Simulation summary

With SCAN+rVV10, we obtain for Ni$_{4}$Br$_{5}$Cl$_{3}$ in P1, #1 (remark: doubtful: it includes the strain energy of another functional's geometry) a ΔH$_{mix}$ relative to NiCl$_{2}$ (P21/c) and NiBr$_{2}$ (P21/c) of 2.934 meV/atom.